DFT results

Al2SnO5 (Cmcm), (011) surface by r²SCAN → surface energy 1.20 J/m2
titanium oxide (Ti$_5$O$_2$) (C2/c, No. 15), (22$\bar{1}$) slab by r²SCAN → surface energy 2.03 J/m2
O$_5$SiSr$_3$ (I4/mcm, No. 140), (111) slab by r²SCAN → surface energy 1.12 J/m2
Cd$_4$Se$_6$Si (Cc, No. 9), (100) slab by r2SCAN+rVV10 → surface energy 0.45 J/m2